Calculated properties

[PBE0@PBE] KReO4 (C2/c), neutral O vacancy, 24-atom cell (remark: doubtful): theoretical width of the largest electronic gap close to E_F = 4.075 eV
[DFT (PBEsol)] trimagnesium diarsenide (Mg3As2) (Pn-3m, cubic) (remark: doubtful): mean high-frequency relative permittivity = 10.14, static refractive index n(0) averaged over directions = 3.184
[rev-vdW-DF2] epsilon-molybdic anhydride, tantalum-for-molybdenum substitution, 1 out of 8: total spin magnetic moment of the cell = 1 μB, largest local magnetic moment (spin contribution) = 0.502 μB
[DFT (PBEsol)] RuNiAl2 (P4/mmm), neutral Al vacancy, 32-atom cell, from the pure elements: formation energy = 3.86 eV
[DFT (PBEsol)] NiCoTa2Si2 (R3m, rhombohedral), neutral antisite cobalt on the nickel sublattice, 24-atom cell, chemical potentials of the pure elements: formation energy = -0.94 eV
[DFT (PBEsol)] ZrHf2CN(11-20) (R3m, rhombohedral), 4.9 Å slab: surface formation energy = 2.82 J/m²
[HSE06@PBE] Ge4SnSiN8 (P1, triclinic), neutral antisite silicon on the germanium sublattice (site 3 of 4), 28 atoms per supercell: theoretical width of the largest electronic gap close to E_F = 2.745 eV, theoretical E_gap (HOMO-LUMO) = 2.745 eV
[DFT (PBE)] Cd2CaAs2(11-20) (P-3m1, trigonal), 8.9 Å slab: theoretical band-gap energy = 0.39 eV
[DFT (r2SCAN)] NbTaN (P31m, trigonal), neutral tantalum monovacancy, 27-atom cell, chemical potentials of the pure elements: formation energy = 2.72 eV
[DFT-LDA] Ta2CN (P3m1), (11-20) surface, 6.5 Å film (remark: doubtful: it includes the strain energy of another functional's geometry): surface formation energy = 2.05 J/m²
[r²SCAN+D3(BJ)] SbAsP2 (P1), sheet, 1 layer (remark: doubtful): ionisation energy = 3.93 eV
[DFT (PBE)] NbAlPb2O6 (P4/mmm, tetragonal), neutral aluminum self-interstitial, 30-atom cell, chemical potentials of the pure elements: formation energy = 2.95 eV
[DFT (PBEsol)] In4N3Br2Cl (Cm): formation energy = -0.12 eV/atom
[DFT-LDA] Ga6SbBi5 (Pmm2), neutral Ga vacancy (site 4 of 4), 24-atom cell: DOS near E_F (about ±0.4 eV) = 0.357 states/eV per atom
[DFT (r2SCAN)] CdZn2Mg3Te6(10-10) (P31m, trigonal), 13.4 Å slab: theoretical minimum direct energy gap = 2.446 eV
[DFT (PBE)] fcc palladium, substitutional platinum impurity, 1 out of 27: a = 3.940 Å, mean dopant-site bond length (CN = 12) = 2.786 Å, change in average atomic volume = 0.040 %